r2SCAN+rVV10 predicts that ruthenium cluster (n = 3) on a bare InP(110) substrate (most stable structure found, including reactions with the surface) (remark: an atom lies within the surface; it reacts with the surface, and a lower structure may well be missing) has a Σq_Bader over the cluster atoms of -0.38 e.